When a surface W atom (bonded to H and 10 W, and to B of the adsorbate; level with the adsorbate-free surface's top heavy atom; one of 2 alike) beside reacted B2H6 (split into BH3 (on W), BH2 (on W) and H (on W)) on bare W(110) (coverage 0.88 per nm²) is calculated with PBEsol ΔSCF on r²SCAN+rVV10 geometries (remark: its lab check passed, but had no case like this; other products may be lower), the W 4f7/2 core-level binding energy (CLBE, Fermi-level reference, aligned to one measured peak) is 31.14 eV and the W 4f7/2 core-level shift with respect to the substrate line is -0.26 eV.